Calculated properties

Q: What does r2SCAN meta-GGA give for P replacing Sn (PSn) in cubic antiperovskite SnCa3O (substituted fraction x = 1/8)?
A: The unit-cell edge length a is 4.794 angstrom, the average distance from the dopant site to its 12 nearest neighbors is 3.375 angstrom and the relative variation of the volume per atom is -1.506 %.

Task: estimate the DFT (PBEsol) result for a thin film exposing the (001) face of ZrLu2O5 (≈11-Å-thick layer, indices in the ordered crystal's lattice basis).
Answer: ionisation energy 4.59 eV

Q: What does DFT-LDA give for a thin film exposing the (111) face of Ni6Pd2N (roughly 8 angstroms thick, using the ordered phase's crystallographic axes, outermost nickel atoms replaced by vanadium)?
A: The calculated electronic band gap is 0.00 eV.

Q: What does SevenNet-0 (machine-learned potential) give for a (010)-oriented surface of Ni5MgP2 in Immm (12.7-Å-thick slab)?
A: The surface energy is 1.47 J m⁻².

Q: What does r2SCAN meta-GGA give for P replacing Al (PAl) in tialite (aluminium titanate) (substituted fraction x = 1/12)?
A: The unit-cell edge length a is 3.577 angstrom, the unit cell dimension b is 9.447 angstrom, the lattice parameter c is 9.903 angstrom, the average distance from the dopant site to its 6 nearest neighbors is 2.132 angstrom and the relative variation of the volume per atom is 3.022 %.

Task: estimate the TM result for NbTa3Ti4Te4 in I4mm.
Answer: electronic DOS in a window of about ±0.4 eV centered on the Fermi energy 0.704 states/eV per atom

Q: What does HSE06 hybrid DFT give for Sn4Ni2Ca3 in C2/m?
A: The electronic DOS in a window of about ±0.4 eV centered on the Fermi energy is 0.381 states/eV per atom.

Task: estimate the N12 result for a (10-10)-oriented surface of AgMgCl3 in P-31m (11.4-Å-thick slab) (remark: doubtful: it includes the strain energy of another functional's geometry).
Answer: surface energy 0.12 J m⁻²

Q: What does MVS give for a neutral Hf-on-Pt antisite in Hf2PtAl2 in P4/mbm (40-atom cell)?
A: The electronic DOS in a window of about ±0.4 eV centered on the Fermi energy is 0.437 states/eV per atom.

Q: What does HSE06 hybrid DFT give for a thin film exposing the (10-10) face of AlZrMg (roughly 14 angstroms thick, using the ordered phase's crystallographic axes, outermost aluminum atoms replaced by silicon)?
A: The workfunction is 3.91 eV.

Task: estimate the r2SCAN meta-GGA result for Ti5InGa2 in I4/mcm.
Answer: unit-cell edge length a 6.915 angstrom and lattice parameter c 11.53 angstrom

Q: What does HSE06 hybrid DFT give for Cd2MgCaBa2P2As2 in Cm?
A: The calculated electronic band gap is 1.36 eV.

Q: What does OFR2 give for N replacing B (NB) (site 2 of 2) in rhombohedral molybdenum diboride (substituted fraction x = 1/16) (remark: doubtful: it includes the strain energy of another functional's geometry)?
A: The substitution energy E_sub is 3.78 eV.

Q: What does r2SCAN meta-GGA give for vanadium replacing Ge (site 1 of 2) in GeS2 (germanium(IV) sulfide) in Fdd2 (substituted fraction x = 1/12) (remark: doubtful: it relaxed to a cell whose proportions differ from the given one's by over 8%)?
A: The substitution energy E_sub is -1.05 eV.

Q: What does HSE06+D3(BJ) give for Cu substituting for Li (site 1 of 2) in Li3HTeO4 in P21/m (1 in 12)?
A: The calculated maximum gap around the Fermi energy is 3.315 eV and the calculated energy gap between occupied and unoccupied states is 3.315 eV.

Task: estimate the DFT (PBEsol) result for Sc3Ca5 in Cmmm.
Answer: K_0 26 GPa